First-principles data

monoclinic Ag4 Ni5 (C2/m) | EAM (force field) | elastic Debye temperature 259.6 K
Cu2ZnAl2 (Pmmn) | DFT (PBEsol) | elastic Debye temperature 414.2 K
rhombohedral Ag4 Cu1 Sc1 (R3m) | PET-MAD-S 1.6 (machine-learned potential) | elastic Debye temperature 253.5 K
trigonal Pb1 Sr1 Te2 (P-31m) | r2SCAN meta-GGA | elastic Debye temperature 177.5 K
rhombohedral Bi2 Hg1 Sn1 (R-3m) | DFT (PBEsol) | elastic Debye temperature 134.9 K
RbNaCuSb (P21/m) | DFT (PBEsol) | elastic Debye temperature 162.5 K
trigonal Al2 In1 P1 Sb2 (P3m1) | DFT-LDA | elastic Debye temperature 284.1 K
monoclinic Ge1 Si5 W3 (C2) | r2SCAN meta-GGA | elastic Debye temperature 533.5 K
orthorhombic Ag3 Pt5 Ta1 (Imm2) | PET-OMAD-S (machine-learned potential) | elastic Debye temperature 264.5 K
K2Na2ThO4 (C2/m) | DFT (PBEsol) | elastic Debye temperature 298.2 K
orthorhombic Hf1 In6 Ti5 (Immm) | DFT (PBEsol) | elastic Debye temperature 341.3 K
Ti2Rh2AsP (P-4m2) | HSE06 hybrid DFT | elastic Debye temperature 411.3 K
zinc-blende GeC (F-43m) | PET-OMAD-S (machine-learned potential) | elastic Debye temperature 704.0 K
orthorhombic Ag3 Cd2 Pd3 (Fmmm) | SevenNet-l3i5 (machine-learned potential) | elastic Debye temperature 218.2 K
monoclinic N6 Sc1 Y2 Zr3 (C2/m) | DFT (PBEsol) | elastic Debye temperature 706.7 K
trigonal Al2 O6 W1 (P-31m) | DFT (PBEsol) | elastic Debye temperature 800.6 K
orthorhombic C1 Lu4 S3 (Cmmm) | PET-OMAD-S (machine-learned potential) | elastic Debye temperature 296.8 K
Nb2CoIrPb2 (P-4m2) | DFT (PBEsol) | elastic Debye temperature 273.9 K
Ag2AuVSe4 (P-42m) | SevenNet-l3i5 (machine-learned potential) | elastic Debye temperature 102.5 K
monoclinic N5 Nb3 Ti2 (C2/m) | DFT (PBEsol) | elastic Debye temperature 732.9 K
orthorhombic Fe4 Pd2 Pt3 (Fmm2) | EAM (force field) | elastic Debye temperature 293.2 K
Y2Zn3 (Cmcm) | PET-MAD-S 1.6 (machine-learned potential) | elastic Debye temperature 273.4 K
orthorhombic Ba3 O14 Sb4 Sr1 (Amm2) | MACE-MPA-0 (machine-learned potential) | elastic Debye temperature 360.2 K
monoclinic Pt2 Rh2 Ti3 (C2/m) | DFT (PBEsol) | elastic Debye temperature 338.7 K
AgAu5In4Sb4 (P-1) | SevenNet-l3i5 (machine-learned potential) | elastic Debye temperature 114.2 K
MgAl2Se3S (Cm) | HSE06 hybrid DFT | elastic Debye temperature 283.9 K
monoclinic Ba1 Ga1 Ir1 Sr1 (Cm) | DFT (PBEsol) | elastic Debye temperature 106.3 K
rhombohedral Mg2 S1 Te4 Zn3 (R3m) | DFT-LDA | elastic Debye temperature 221.9 K
orthorhombic Cu1 Hf1 Si4 Zr1 (Cmcm) | DFT (PBEsol) | elastic Debye temperature 512.8 K
SrCuInSe3 (P21/m) | DFT (PBEsol) | elastic Debye temperature 240.2 K
orthorhombic Fe2 Ni5 Pt1 (Pbam) | MACE-MPA-0 (machine-learned potential) | elastic Debye temperature 445.9 K
CsK5H4F2 (C2/m) | r2SCAN meta-GGA | elastic Debye temperature 268.7 K